DFT results

(112̄3) twin boundary of MoP in its WC-type structure by DFT (PBEsol) (remark: not checked against measurements) => work of separation into two free surfaces 3.62 J/m^2
D022 Al3Nb(112) / 7.3 F atoms per nm² / D022 Al3Nb(112) junction, from bottom to top, no twist between close-packed directions, aligned leads by DFT (r2SCAN) (remark: this method missed its lab check; an idealized interface; the parted faces rebuild; a lower structure may exist) => work of separation W_sep at the weakest plane 1.33 J/m^2
the Σ89 (13 3 0)[001] symmetric tilt grain boundary in bcc W by DFT (PBEsol) (remark: not checked against measurements) => work of separation into two free surfaces 5.85 J/m^2
Σ21 (541)[-111] symmetric tilt grain boundary in bcc Fe by RPBE (remark: not checked against measurements) => work of separation into two free surfaces 3.25 J/m^2
the Σ3 (55-1)/(117)[1-10] asymmetric tilt grain boundary in rock-salt ZrN by DFT (r2SCAN) (remark: not checked against measurements; a lower structure may exist; the cut leaves faces that lie above the crystal's plain ones) => work of separation into two free surfaces 3.55 J/m^2
(101̄3) symmetric tilt boundary about the [12̄10] axis in hexagonal close-packed Re by DFT (r2SCAN) (remark: not checked against measurements) => work of separation into two free surfaces 6.36 J/m^2
Σ59 (7-13)[11-2] symmetric tilt grain boundary in CsCl-type IrAl by DFT (r2SCAN) (remark: not checked against measurements) => work of separation into two free surfaces 3.45 J/m^2
Ir-Ir contact between fcc (001) faces with interfacial C at 6.8 at/nm², lower layer first, close-packed rows parallel by DFT (PBEsol) (remark: the same calculation in r2SCAN missed its lab check; an idealized interface) => work of separation W_sep at the weakest plane 4.79 J/m^2
(101̄4) symmetric tilt boundary about the [12̄10] axis in hexagonal close-packed Hf by DFT (PBEsol) (remark: not checked against measurements; may depend on the cell's size) => work of separation into two free surfaces 3.34 J/m^2
the Σ25 (534)[11-2] symmetric tilt grain boundary in bcc Ta by DFT (PBEsol) (remark: not checked against measurements) => work of separation into two free surfaces 4.63 J/m^2
Σ51 (551)[1-10] symmetric tilt grain boundary in rock-salt HfN by RPBE (remark: not checked against measurements; a lower structure may exist) => work of separation into two free surfaces 2.60 J/m^2
the (-201) twin boundary in monoclinic HfO2 by hybrid DFT (HSE06) (remark: not checked against measurements) => work of separation into two free surfaces 1.87 J/m^2
Σ = 33 (225)[11̄0] symmetrical tilt GB in CsCl-type RuAl by DFT (r2SCAN) (remark: not checked against measurements; a lower structure may exist) => work of separation into two free surfaces 4.36 J/m^2
the MnP-type PtSi(010) / 7.5 Cl atoms per nm² / MnP-type PtSi(010) junction, listed from the bottom up, close-packed rows parallel by DFT (PBEsol) (remark: the same calculation in r2SCAN missed its lab check; an idealized interface; the parted faces rebuild; a lower structure may exist) => work of separation W_sep at the weakest plane 0.25 J/m^2
Σ25 (430)[001] symmetric tilt grain boundary in fluorite CoSi2 by DFT (r2SCAN) (remark: not checked against measurements; may include another fault beside the boundary; a lower structure may exist; may depend on the cell's size) => work of separation into two free surfaces 3.01 J/m^2
the Σ11 (441)/(-2-25)[1-10] asymmetric tilt grain boundary in CsCl-type NiAl by RPBE (remark: not checked against measurements) => work of separation into two free surfaces 2.56 J/m^2